Sc3MoN5 [Pnma]
functional: r²SCAN
theoretical E_g: 1.67 eV

Ag10W3O14 [P2]
functional: HSE06
V/N: 15.8 Å^3/atom

BaSrIn4 [Imm2]
functional: the RPA on formation and cohesion (on r²SCAN's orbitals)
RPA atomization energy per atom: 2.71 eV/atom

Mn3In5O12 [P-6m2]
functional: r²SCAN
magnetic moment: 0.00 μ_B/atom

Zn2Ru2O5 [Cmc2_1]
functional: r²SCAN
remark: the magnetic order is undecided
maximum local magnetic moment: 0.62 μ_B
J_s: 0.00 T
abs(P(E_F)): 0.00 %

Na2CuO2 [Immm]
functional: r²SCAN+U
K_0: 74 GPa

Ac2Mo2O7 [I41/a]
functional: r²SCAN+U
shear elastic modulus: 74 GPa
Young's modulus: 194 GPa

ScZr2NbFe8 [R3m], (11-23)-oriented surface
functional: r²SCAN+rVV10
E_surf: 2.78 J m⁻²

Au4O5Te [I-4m2]
functional: r²SCAN
K_0: 94 GPa

Be3(BO3)(CO3)(OH) [P2_1]
functional: HSE06
theoretical direct gap E_g^dir: 7.11 eV
volumetric mass density: 1.91 g/cm3
decomposition energy (negative if stable): 22 meV atom⁻¹

MgIn3 [Cmce]
functional: r²SCAN
heat of formation: -0.05 eV/atom

Sr4Ru2WO12 [R-3]
functional: r²SCAN
V/N: 12.8 Å^3/atom

GeS3 [C2]
functional: PET-MAD, harmonic, on a structure that the potential relaxed and DFT didn't
wavenumber of the lowest-lying q = 0 optical phonon computed with an ML potential (negative for an unstable mode): 17 1/cm
highest zone-centre mode wavenumber from an ML force field neglecting LO/TO splitting: 471 1/cm
minimum phonon frequency over cell-doubling q-points with a machine-learned interatomic potential (negative values denote imaginary frequencies): 6 1/cm
largest imaginary phonon frequency from a machine-learning potential (given as negative, 0 if none): 0 1/cm
MLIP maximum phonon frequency: 473 1/cm
average phonon frequency from a machine-learning interatomic potential: 228 1/cm

Co3NiSn2 [P3]
functional: r²SCAN
V/N: 15.4 Å^3/atom

ScCoPdIn [P4/nmm], (112)-oriented surface
functional: r²SCAN
work function: 4.10 eV

CaMn4C3 [P4/mmm]
functional: PBEsol
V/N: 10.8 Å^3/atom

TiRuTeO7 [P2_12_12_1]
functional: r²SCAN+rVV10
maximum local magnetic moment: 0.88 μ_B
J_s: 0.00 T

Cu8W3MoTc4O24 [R-3]
functional: r²SCAN+U
volumetric mass density: 7.55 g/cm3
decomposition energy (negative if stable): 91 meV atom⁻¹

LuV2Fe10 [Immm]
functional: r²SCAN
volumetric mass density: 8.06 g/cm3
decomposition energy (negative if stable): 60 meV atom⁻¹
E_coh: 4.67 eV/atom
density of states at the Fermi energy: 0.50 per eV per atom

FeScRuO5 [C2/m]
functional: r²SCAN+U
heat of formation: -2.18 eV/atom

LiCa2Mn2P3 [P6_3/mmc]
functional: r²SCAN
stabilisation energy of spiral magnetic order with respect to the lowest-energy collinear order: 17.0 meV per magnetic atom
spin-spiral wavelength λ: 13 Å
canting angle from collinear alignment of the spin spiral's closest spins that rotate relative to each other: 57 deg
spin-spiral rotation angle per unit length: 278 ° per nm

Cs5Se2I [I4/mcm]
functional: r²SCAN
heat of formation: -1.38 eV/atom

BaLaNbO5 [P2_1/c]
functional: r²SCAN
heat of formation: -3.33 eV/atom

Cu5FeSc6O13 [P-6m2]
functional: r²SCAN+U
energy gain of the lowest magnetic state found (collinear or noncollinear) over the trial's own order: 20.2 meV per magnetic atom
stabilisation energy of non-collinear magnetic order at fixed crystal structure: 23.4 meV per magnetic atom
angle between moments on the nearest non-collinearly aligned neighbours: 120 deg
energy gain of noncollinear order over the lowest collinear state: 20.2 meV per magnetic atom
noncoplanar stabilization energy relative to the most stable coplanar or collinear spin configuration: 0.0 meV per magnetic atom
energy gain of the most stable spin configuration, collinear or otherwise, over ferromagnetic alignment: 279 meV per magnetic atom